Calculated properties

the chromium cadmium telluride CrCdTe2 in No. 160 was studied in SCAN, where its DOS within ~0.2 eV of EF equals 0.465 states/eV per atom, its average vF equals 3.808 10⁵ m/s, its near-EF spin polarization equals 100 % and its maximum atom-resolved spin moment equals 3.593 μB.